Calculated properties

Compound  Symmetry  System  Functional  Result
Sc2PBi  P63/mmc  +1% biaxial strain in the (11-20) plane  PET-OMAD-S (machine-learned potential)  lowest optical phonon at the zone centre (negative if imaginary) 50.67 cm⁻¹
Sc2Ge  P-3m1  -  DFT-LDA  density of states within about 0.2 eV of the Fermi level 1.411 states/eV per atom; mean Fermi velocity 1.930 10⁵ m/s; elastic constant C11 53.47 GPa; elastic constant C12 26.67 GPa; elastic constant C13 41.06 GPa; elastic constant C33 53.54 GPa
Ag₂P  Fm-3m, No. 225  -  HSE06 hybrid DFT  calculated band gap 0.00 eV
Sn₂Mg  R-3m, No. 166  -  DFT (PBEsol)  elastic constant C13 32.99 GPa; elastic constant C33 55.32 GPa; elastic constant C44 20.79 GPa; Poisson's ratio (Hill average) 0.321; longitudinal speed of sound in a polycrystal 3.459 km/s; transverse speed of sound in a polycrystal 1.776 km/s
Ga₂BP₃  P3m1, No. 156  -  GW (G0W0@HSE06)  calculated smallest direct gap 1.979 eV
GaAl  P-6m2, No. 187  -  PBEsol+D3(BJ)+SOC  density of states within about 0.2 eV of the Fermi level 0.415 states/eV per atom
CaClAt  P4/nmm  -  rVV10  highest zone-centre vibration of the computed cell 241.8 cm⁻¹
CuCsCl₂  P4/nmm, No. 129  -  DFT (PBEsol)  volume 26.3 Å³/atom